DFT results

Within r2SCAN meta-GGA, an O atom (bonded to 3 Ga; 2.33 Å from the defect) at interstitial H (charge +1; as a hydroxyl; nearest metals Ga at 2.4 Å, Ga at 2.5 Å, Ga at 2.5 Å, Ga at 2.6 Å and Zn at 2.8 Å) in low-density non-crystalline InGaZnO₄ (mass density 5.24 g/cm³) (remark: not checked against measurements; a learned potential made the glass; without the cell's charged background, about 0.2 eV higher per unit of positive charge; with the core hole its sign may differ) is found to have an initial-state oxygen 1s core-electron binding energy minus its mean value in the film without defects of 0.67 eV and a change in the atom's initial-state O 1s binding energy on introducing the defect of 0.19 eV.